DFT results

According to transition-state theory on r2SCAN+rVV10, trichloro(propyl)silane adsorbed on bare Ru(0001) surface (1.01 nm² cell, gas at 10 Pa) has a log10(equilibrium coverage) of the molecularly adsorbed species at 250 °C, as a fraction of sites and with reactions neglected of -3.4. According to r2SCAN+rVV10, a free-standing (100) slab of antipolar orthorhombic (Pbca) Hf0.5Zr0.5O2 with 6 cation layers (indexed on a 10.0 × 5.2 × 5.1 Å cell, Hf and Zr in alternate planes, bare) (remark: not checked against measurements; the k-mesh can miss a band edge) has a χ (bulk CBM, two-surface average) of 3.36 eV.